Simulation summary

Task: estimate the HSE06, with a core hole result for Zr3Ce5O16 (C222).
Answer: range of the O 1s binding energies over the sites in HSE06 0.18 eV